Simulation summary

Task: estimate the transition-state theory on optB88-vdW//r²SCAN+rVV10 result for the reaction [C12H28NSi]* + Ru(EtCp)2 → EtCp* + [C12H28NSi]Ru(EtCp)* (Ru(EtCp)2 = bis(ethylcyclopentadienyl)ruthenium) at a full inhibitor layer of (dimethylamino)dimethyl(octyl)silane (bound by SiMe2(nOct)(NMe2) → SiC12H28N* + ½ H2; 1.9 per nm²), less one molecule per cell, on bare Ru(0001) slab (1.57 nm² supercell, gas pressure 10 Pa) (remark: not checked against measurements; a structure isn't fully relaxed; from a constrained structure, not a true saddle; the final products' energy is unknown; the reference layer relaxed to a lower form; with estimated vibrations).
Answer: log10 of the net rate per site in s⁻¹, ignoring competing reactions (150 °C) -36.8, log10 of the net rate per site in s⁻¹, ignoring competing reactions (250 °C) -29.1 and log10 of the net rate per site in s⁻¹, ignoring competing reactions (350 °C) -24.6

Task: estimate the rev-vdW-DF2//r²SCAN+rVV10 result for the reaction Mn(iPr-amd)2 → Mn(iPr-amd)* + iPr-amd* (Mn(iPr-amd)2 = bis(N,N'-diisopropylacetamidinato)manganese) on clean (100)-oriented TiN surface (supercell area of 1.78 nm²) (remark: not checked against measurements).
Answer: reaction energy (from the separated reactants to the adsorbed products) -2.52 eV